DFT (r2SCAN) gives tetragonal neodymium diselenide (NdSe₂) [P4/nmm] an interband ε_2 at 3 eV of 2.7 and an interband ε_2 at 5 eV of 13.
DFT (r2SCAN) predicts that BaIn3Ge2 [C2/m] has an interband ε_2 at 3 eV of 19 and an interband ε_2 at 5 eV of 4.6.
DFT (r2SCAN) predicts that Sr2Pt4AuSb3 [P-4m2] has an interband ε_2 at 0.5 eV of 26, an interband ε_2 at 0.75 eV of 23, an interband ε_2 at 1 eV of 18, an interband ε_2 at 1.25 eV of 18, an interband ε_2 at 1.5 eV of 16 and an interband ε_2 at 2 eV of 16.
DFT (r2SCAN) gives orthorhombic Hf1 In2 [Cmcm] an interband ε_2 at 0.5 eV of 47, an interband ε_2 at 0.75 eV of 42, an interband ε_2 at 1 eV of 34, an interband ε_2 at 1.25 eV of 27, an interband ε_2 at 1.5 eV of 27 and an interband ε_2 at 2 eV of 23.
DFT (r2SCAN) predicts that orthorhombic ordered Sr₁.₅Ca₁.₅Ag₂ [Amm2] has an interband ε_2 at 0.5 eV of 77, an interband ε_2 at 0.75 eV of 53, an interband ε_2 at 1 eV of 36, an interband ε_2 at 1.25 eV of 23, an interband ε_2 at 1.5 eV of 14 and an interband ε_2 at 2 eV of 6.4.
DFT (r2SCAN) gives monoclinic C4 O3 Zr8 [C2/m] an interband ε_2 at 3 eV of 7.6 and an interband ε_2 at 5 eV of 7.5.
DFT (r2SCAN) predicts that Ca2RhGa12 [P4/mmm] has an interband ε_2 at 3 eV of 17 and an interband ε_2 at 5 eV of 6.2.
DFT (r2SCAN) predicts that trigonal In1 O9 Sr3 Ti2 [P-3m1] has an interband ε_2 at 3 eV of 0.05 and an interband ε_2 at 5 eV of 4.8.
DFT (r2SCAN) predicts that hexagonal Ir1 Pt1 Si2 Zn4 [P-6m2] has an interband ε_2 at 3 eV of 16 and an interband ε_2 at 5 eV of 10.
r²SCAN+rVV10 gives RhBi3 [Pnma] an interband ε_2 at 0.5 eV of 58, an interband ε_2 at 0.75 eV of 42, an interband ε_2 at 1 eV of 33, an interband ε_2 at 1.25 eV of 30, an interband ε_2 at 1.5 eV of 29 and an interband ε_2 at 2 eV of 26.
DFT (r2SCAN) predicts that tetragonal Ba2 Ga3 In1 Zn4 [P-4m2] has an interband ε_2 at 0.5 eV of 32, an interband ε_2 at 0.75 eV of 24, an interband ε_2 at 1 eV of 23, an interband ε_2 at 1.25 eV of 23, an interband ε_2 at 1.5 eV of 19 and an interband ε_2 at 2 eV of 17.
DFT (r2SCAN) predicts that orthorhombic Ag4 Ge1 Zn8 [Pmm2] has an interband ε_2 at 0.5 eV of 118, an interband ε_2 at 0.75 eV of 53, an interband ε_2 at 1 eV of 46, an interband ε_2 at 1.25 eV of 35, an interband ε_2 at 1.5 eV of 26 and an interband ε_2 at 2 eV of 19.
DFT (r2SCAN) gives monoclinic Mg11 Pt1 Sr1 [C2/m] an interband ε_2 at 0.5 eV of 128, an interband ε_2 at 0.75 eV of 70, an interband ε_2 at 1 eV of 40, an interband ε_2 at 1.25 eV of 29, an interband ε_2 at 1.5 eV of 22 and an interband ε_2 at 2 eV of 13.
DFT (r2SCAN) gives tetragonal Cu9 Pd1 Rh2 [P4/mmm] an interband ε_2 at 0.5 eV of 67, an interband ε_2 at 0.75 eV of 42, an interband ε_2 at 1 eV of 31, an interband ε_2 at 1.25 eV of 26, an interband ε_2 at 1.5 eV of 23 and an interband ε_2 at 2 eV of 18.
DFT (r2SCAN) predicts that YSc2Se3 [Immm] has an interband ε_2 at 3 eV of 1.2 and an interband ε_2 at 5 eV of 7.2.
DFT (r2SCAN) predicts that tetragonal C5 Y3 [P4/mmm] has an interband ε_2 at 0.5 eV of 8.1, an interband ε_2 at 0.75 eV of 13, an interband ε_2 at 1 eV of 14, an interband ε_2 at 1.25 eV of 13, an interband ε_2 at 1.5 eV of 13 and an interband ε_2 at 2 eV of 8.1.
DFT (r2SCAN) gives rhombohedral La2 Pt9 Y1 [R-3m] an interband ε_2 at 0.5 eV of 90, an interband ε_2 at 0.75 eV of 51, an interband ε_2 at 1 eV of 30, an interband ε_2 at 1.25 eV of 36, an interband ε_2 at 1.5 eV of 34 and an interband ε_2 at 2 eV of 23.
DFT (r2SCAN) gives orthorhombic N3 P1 V1 [Amm2] an interband ε_2 at 3 eV of 4.8 and an interband ε_2 at 5 eV of 4.4.
DFT (r2SCAN) predicts that cubic Mo2 Nb1 Ti1 [Fm-3m] has an interband ε_2 at 3 eV of 20 and an interband ε_2 at 5 eV of 16.
DFT (r2SCAN) predicts that cubic Ni20 P6 Sc3 [Fm-3m] has an interband ε_2 at 0.5 eV of 43, an interband ε_2 at 0.75 eV of 48, an interband ε_2 at 1 eV of 46, an interband ε_2 at 1.25 eV of 39, an interband ε_2 at 1.5 eV of 23 and an interband ε_2 at 2 eV of 20.
DFT (r2SCAN) predicts that orthorhombic Ge2 Ru1 Y1 [Immm] has an interband ε_2 at 0.5 eV of 53, an interband ε_2 at 0.75 eV of 32, an interband ε_2 at 1 eV of 27, an interband ε_2 at 1.25 eV of 23, an interband ε_2 at 1.5 eV of 18 and an interband ε_2 at 2 eV of 13.
r²SCAN+rVV10 gives rhombohedral Ga1 Ir1 Sr2 [R3m] an interband ε_2 at 3 eV of 5.5 and an interband ε_2 at 5 eV of 2.6.
DFT (r2SCAN) gives orthorhombic Al4 Au5 [Immm] an interband ε_2 at 3 eV of 13 and an interband ε_2 at 5 eV of 4.4.
DFT (r2SCAN) gives YNiRhGa2 [P4/nmm] an interband ε_2 at 0.5 eV of 70, an interband ε_2 at 0.75 eV of 44, an interband ε_2 at 1 eV of 35, an interband ε_2 at 1.25 eV of 25, an interband ε_2 at 1.5 eV of 20 and an interband ε_2 at 2 eV of 17.